Ga2CrS4 (No. 164) by sX-LDA → calculated electronic band gap 0.00 eV
AlGa8Pd6 (10-11) (No. 148), 11.7 Å thick film by GGA-PBEsol → electronic density of states near the Fermi level (within about 0.2 eV) 0.331 states/eV per atom
cubic TiSrO3 (No. 221), substitutional Re impurity at the Sr site, substituted fraction x = 1/8 by HSE06 hybrid DFT (remark: doubtful: the cell's symmetry or starting geometry may have kept it from a lower structure) → substitutional energy 10.19 eV
InSbSe (Pm), sheet, 1 layer by HISS → calculated electronic band gap 2.31 eV
Al3Ir (001) (No. 63), 12.7 Å thick film by DFT-LDA (remark: doubtful: it includes the strain energy of another functional's geometry) → surface energy σ 2.20 J m⁻²
LaCa4Sr2 (11-20) (No. 156), 3.9 Å thick film by WC (remark: doubtful: it includes the strain energy of another functional's geometry) → surface energy σ 0.77 J m⁻²
InZr4SiC2 (No. 187) by r2SCAN+D3(BJ) → electronic density of states near the Fermi level (within about 0.2 eV) 0.357 states/eV per atom
Al2BaS4 (100) (No. 125), 15.3 Å thick film by rev-vdW-DF2 (remark: doubtful: it includes the strain energy of another functional's geometry) → surface energy σ 0.38 J m⁻²
Y4Ag (I4/mmm), neutral Ag interstitial, 25-atom cell by r2SCAN meta-GGA → largest displacement of a host atom 1.031 Å
ZnHg4CdS6 (No. 8), neutral interstitial Cu, 36-atom supercell, elemental reference states by PET-OMAD-S (machine-learned potential) → formation enthalpy 0.75 eV
Zn2AgBa (No. 160), neutral Zn on the Ag site, calculated in a cell of 32 atoms by r2SCAN+SOC → electronic density of states near the Fermi level (within about 0.4 eV) 0.553 states/eV per atom
ordered SrS0.8Se0.2 (No. 12) by r2SCAN+D3(BJ)-ATM → enthalpy of formation -2.53 eV atom⁻¹
Bi2Sb2STe5 (No. 8), freestanding sheet, 2L by r2SCAN+D3(BJ) → hole eff. mass (directional harmonic avg.) 0.730 m_0
MoMgO4 (No. 125) by HSE03 → hole eff. mass (directional harmonic avg.) 2.271 m_0
AgCo3Ir2 (11-20) (No. 156), 5.3 Å thick film by GGA-PBEsol → average nearest-neighbour interatomic distance 2.414 Å, distance between the top and bottom atomic planes of the slab 4.422 Å, smallest interatomic separation 2.285 Å
Zr2Ni3Ir (R-3m) by PET-OMat-S (machine-learned potential) → modulus of rigidity (Hill average) 75.80 GPa, Hill Young's modulus EH 200.2 GPa, largest normal-mode wavenumber at the simulation cell's Brillouin-zone center 325.0 cm⁻¹, Poisson's ratio (Voigt–Reuss–Hill average) 0.321, isotropic aggregate VP 5.270 km s⁻¹, shear sound speed (polycrystalline) 2.706 km s⁻¹